DFT results

1. amorphous HfO2 with 6.7 OH per nm², C atom (in C8H24N4Ta; bonded to 3 H and N; one of 8 alike) of the adsorbed product of the step O-H* + Ta(NMe2)5 → O-Ta(NMe2)4* + HNMe2, coverage 0.84 per nm²: r2SCAN ΔSCF on r2SCAN+rVV10 geometries (remark: not checked against measurements; one small patch, and a learned potential made the glass; the product may have lower forms) shift of the C 1s binding energy relative to C bonded to 3 H and N in gaseous Ta(NMe2)5 -0.26 eV, initial-state part of the C 1s shift (relative to C bonded to 3 H and N in gaseous Ta(NMe2)5) 0.52 eV, final-state (screening) part of the C 1s shift (relative to C bonded to 3 H and N in gaseous Ta(NMe2)5) -0.78 eV
2. ZnEt2 adsorbed on bare monoclinic ZrO2(001), 0.93 intact molecules per nm²: r2SCAN+rVV10 (remark: the surface is metastable, as it has a lower form) shortest C_ads–Zr_surf bond distance 2.54 Å, shortest H_ads–Zr_surf bond distance 2.34 Å, shortest Zn_ads–O_surf bond distance 2.05 Å, largest change in Zn-C bond length on adsorption 0.175 Å, largest change in C-H bond length on adsorption 0.024 Å